r2SCAN+rVV10 predicts that a vacuum-separated Hf0.5Zr0.5O2 (101) slab containing 5 cation planes and constructed from the tetragonal structure (space group P42/nmc) (indexing cell: 3.6 × 3.6 × 5.2 Å, cation order: alternating Hf/Zr planes, H2O coverage: 5 per 45 Å² cell on each face) (remark: not checked against measurements; some molecules are loosely bound and turn easily; sensitive to the arrangement of H) has a ⟨q_Bader⟩ for H2O coordinated by 1 cation on the higher-E_vac surface of -0.02 e.

LDA predicts that wz-AlN with a cation-site Gd concentration of 8.33% (-1% biaxially strained (0001) film, disorder represented by a single Al44Gd4N48 SQS, concerted polarization flip through the flat-layered hexagonal structure) has a ferroelectric polarization P_s along c, half of the total reversal 2P_s of 133.5 μC/cm2.

r2SCAN predicts that interstitial O in InGaZnO4 (P2/m) (with its cations ordered, net spin 1 μB at charge -1 and 0 μB at charge -2) (remark: one charge is never the lowest (negative U); from an extrapolated curve; such barriers missed their lab check, and real ones can be far lower) has a classical activation energy for hole capture at charge -2, from the CC diagram of 0.15 eV.

r2SCAN+rVV10 predicts that the Ruddlesden-Popper form of Ba2SnO4 (fully optimized at 0 GPa) (remark: not checked against measurements) has an energy relative to 1 perovskite BaSnO3 + 1 rock-salt BaO of -427.7 meV per formula unit.

LDA gives polar orthorhombic ZrO2 (space group 29) with cation-site Er at 6.25% and compensating O vacancies on 1.56% of the O sublattice ((001) film, +2% biaxial strain, Zr30Er2O63 SQS cell, single domain, axis 1 = long axis, axis 3 ∥ P (fluorite reference)) (remark: not checked against measurements) an elastic modulus C44 of 78 GPa, an elastic modulus C55 of 70 GPa and an elastic modulus C66 of 98 GPa.

transition-state theory on ωB97M-V//r2SCAN+rVV10 gives the reaction C5HF6O2* + H* → Hhfac at a full inhibitor layer of hexafluoroacetylacetone (enol) (bound by Hhfac + NH2* → C5HO2F6* + NH3; 1.7 per nm²) on amorphous Si3N4 surface with 4.3 NH2 nm⁻² and 4.3 NH nm⁻² (slab cell with a surface area of 1.16 nm²) (remark: r2SCAN+rVV10 missed its lab check on layers' densities and losses; its edge-sharing tetrahedra may be unusually reactive; one patch of a glass that a learned potential made; the slab has a lower form) a log10 of the site-normalised net rate (s⁻¹) at 150 °C, parallel reactions not considered of -33.4, a log10 of the site-normalised net rate (s⁻¹) at 250 °C, parallel reactions not considered of -24.4, a log10 of the site-normalised net rate (s⁻¹) at 350 °C, parallel reactions not considered of -18.4 and a log10 of the site-normalised net rate (s⁻¹) at 450 °C, parallel reactions not considered of -14.0.

HSE06 gives the point defect P(Hf) in monoclinic HfO2 (most stable configuration of each charge state) (remark: not checked against measurements) a minimum principal component of the elastic dipole tensor, charge state -1, Fermi level at the valence band maximum (positive for expansion) of 0.8 eV, a second-largest principal value of the elastic dipole tensor P_ij at q = -1 with the Fermi level at the valence band edge (positive sign for expansion) of 5.4 eV and a maximum principal elastic dipole, charge -1, E_F − E_VBM = 0 (positive for expansion) of 12.1 eV.

ωB97X-D3(BJ) gives the transition state of the gas-phase abstraction Al(CH3CH(CH3)O)(CH3)2 + CH3 → Al(CH3C(CH3)O)(CH3)2 + CH4 (doublet pathway) a bond-breaking C···H distance of 1.26 Å, a MBO of the breaking C–H bond of 0.56, a forming C–H bond length of 1.47 Å and a Mayer bond order (MBO) of the C–H bond being formed of 0.47.

r2SCAN+rVV10//rev-vdW-DF2 predicts that the dissociation of adsorbed NH3 into adsorbed NH2 and H on Ru(0001) with 1.3 preadsorbed ethylbenzene molecules per nm² (1.59 nm² cell, PhEt: ethylbenzene) (remark: not checked against measurements) has an energy of reaction with all species adsorbed separately of -0.21 eV.

PBEsol on r2SCAN geometries predicts that Cu_Ta in a-Ta50Si20N30 (site-averaged) (remark: not checked against measurements; a learned potential made the glass; some hops end in hardly any well; sites were chosen for an easy hop of the host's atom) has a migration barrier into a neighboring Ta vacancy of 0.45 eV and an E_a(vacancy hop) − E_a(Ta self-hop), from barrier difference minus vacancy binding of -1.37 eV.

r2SCAN+rVV10 predicts that tetragonal (P42/nmc) ZrO2 doped with Sc on 6.25% of the cation sites, with compensating vacancies on 1.56% and uncompensated vacancies on 3.12% of the O sites (zero stress, one Zr30Sc2O61 special quasirandom structure (SQS)) (remark: not checked against measurements) has a B_VRH of 190 GPa and a shear modulus (Voigt–Reuss–Hill average) of 71 GPa.

RPBE//r2SCAN+rVV10 gives the reaction AsH3(g) → AsH2* + H* (dissociative adsorption; AsH2 goes to the Ge adatom and H to the Ge rest atom) at an adatom and the nearest rest atom (bare Ge and bare Ge) on clean (111) surface of germanium in its 2×2 adatom reconstruction (lateral cell area of 1.66 nm²) (remark: not checked against measurements) an adsorption energy of the reactant before it reacts (negative values mean binding) of 0.13 eV and a reaction energy relative to the separated reactants of -0.62 eV.

r2SCAN+rVV10 predicts that anatase TiO2:Be,Ta (1 Be and 2 Ta at Ti sites, 16-formula-unit cell) (lowest-energy config. found, stress σ = 0, s.g. P1, ideal anatase axes a ≤ b) (remark: not checked against measurements; the cell is polar, so this may be a frozen ferroelectric's response; includes local shifts around the defects) has a P_ionic from formal oxidation states of 6.2 μC/cm2.

r2SCAN-D4//PBE0-D3(BJ) gives the gas-phase reaction VO(OtBu)3 → VO(OH)(OtBu)2 + Me2C=CH2 (remark: not checked against measurements) a one-step enthalpy of the transition state relative to the reactants at 298 K of 201.9 kJ mol⁻¹.

r2SCAN-D4//ωB97X-D3(BJ) gives the gas-phase dissociative ionization e⁻ + SnH3(SiMe3) → SnH3 + SiMe3⁺ + 2 e⁻ (remark: not checked against measurements) a thermochemical onset at 0 K of 9.03 eV.

scalar-relativistic r2SCAN predicts that an isolated pair of neutral S and Cs atoms (lowest electronic state found, classical scattering by the repulsive part of the potential, S striking Cs at rest, by laboratory energy) (remark: not checked against measurements) has a nuclear stopping cross-section S_n(E) at E = 124 eV of 187 eV Å², a nuclear stopping cross-section S_n(E) at E = 372 eV of 330 eV Å², a nuclear stopping cross-section S_n(E) at E = 1241 eV of 536 eV Å² and a nuclear stopping cross-section S_n(E) at E = 3724 eV of 766 eV Å².